First-principles data

* ZrLi2CaS4 in Pc: SevenNet-l3i5 (machine-learned potential) lowest optical phonon at the zone centre (negative if imaginary) 64.09 cm⁻¹
* hexagonal barium titanate in P63/mmc: GGA-PBEsol lowest optical phonon at the zone centre (negative if imaginary) -94.71 cm⁻¹
* AuYO2 in P63/mmc, (0001) plane strained biaxially by -1.5%: GGA-PBE lowest optical phonon at the zone centre (negative if imaginary) 31.02 cm⁻¹, mean electronic relative permittivity 5.540, long-wavelength refractive index (mean over directions) 2.354
* zeta-Fe2N-type ditungsten carbide, under uniaxial strain of +1.6% in the [001] direction: r²SCAN lowest optical phonon at the zone centre (negative if imaginary) 93.45 cm⁻¹
* Bi2S3 in R-3m, +1.5% biaxial strain in the (0001) plane, other dimensions held: PET-MAD-S 1.6+D3(BJ) (machine-learned potential) lowest optical phonon at the zone centre (negative if imaginary) 38.59 cm⁻¹
* MgO in Fm-3m, -1.5% biaxial strain in the (111) plane: r²SCAN lowest optical phonon at the zone centre (negative if imaginary) 421.7 cm⁻¹, mean electronic relative permittivity 2.976, long-wavelength refractive index (mean over directions) 1.725, birefringence (extraordinary less ordinary index) 0.009; vs observed: unstrained MgO (Fm-3m): refractive index 1.74 (at 589 nm); unstrained MgO (NaCl type, Fm-3m): electronic permittivity 3
* CaCdF4 in Cmmm: PBE+U lowest optical phonon at the zone centre (negative if imaginary) 51.28 cm⁻¹
* Zr3Sr2BaO9 in P-3m1: rigid-ion Morse (force field) lowest optical phonon at the zone centre (negative if imaginary) 31.55 cm⁻¹
* SnPbSc2O6 in R-3: MACE-MPA-0 (machine-learned potential) lowest optical phonon at the zone centre (negative if imaginary) 51.31 cm⁻¹
* Sn4ZnTe5 in I4/mmm: PET-OMAD-S (machine-learned potential) lowest optical phonon at the zone centre (negative if imaginary) -74.41 cm⁻¹
* OsGe in P213: PET-OMAD-S+D3(BJ) (machine-learned potential) lowest optical phonon at the zone centre (negative if imaginary) 87.35 cm⁻¹
* YAl2N3 in Immm, on the lattice of YSc2N3: rev-vdW-DF2 lowest optical phonon at the zone centre (negative if imaginary) -320.8 cm⁻¹